Calculations on monoclinic Bi₂Si₂O₇ (C2/m) (+1% equibiaxial strain in (001), other strain components zero) with DD-r2SCANH yield a calculated band-gap energy of 4.26 eV.

With PBEsol, we obtain for tetragonal potassium strontium arsenide KSrAs (P4/nmm) an electron band mass of 0.22 m_0.

With rev-vdW-DF2, we obtain for BaP2O4H4 (Ccce) (+1% uniaxial strain along [001], other dimensions held) a calculated lowest direct bandgap of 5.136 eV.

Calculations on tetragonal HgPb₄SeTe₄ (I4/mmm) with SCAN yield a median optical excitation energy of 1.970 eV.

Calculations on trigonal BaSi₂ with r2SCAN yield an electronic DOS in a window of about ±0.2 eV centered on the Fermi energy of 0.277 states/eV per atom and an average v_F of 5.694 10⁵ m/s.

Calculations on Ba2AuAg3Ge4 (P-4m2) (at 1.5 GPa) with r2SCAN yield an electronic DOS in a window of about ±0.2 eV centered on the Fermi energy of 0.450 states/eV per atom.

Calculations on chalcopyrite AlAgTe₂ (biaxial ε_∥ = -1.5%, (100) plane) with PET-MAD-S 1.6+D3(BJ) (machine-learned potential) yield a total energy per atom referenced to zero strain of 2.087 meV atom⁻¹ and a mean in-plane stress σ_∥ (positive = tensile) of -0.730 GPa.

With r2SCAN+D3(BJ), we obtain for monoclinic C₂N₂O₆S₂ (C2/c) (under 6 GPa pressure) a volume per atom of 10.5 Å3/atom.